Simulation summary

Compound, Space group, System, Method, Defect formation energy without geometry optimisation [eV], ΔM_net [μ_B]
inverse spinel magnesium orthostannate, "Imma, no. 74", "V_Sn (q = 0) defect, Sn-rich", DFT-r2SCAN, 12.14, 0.0